Simulation summary

Q: What does r²SCAN give for the neutral Se vacancy in rhombohedral Pd3Se2 (R32) (in the selenium-rich limit)?
A: The defect formation energy is 2.75 eV.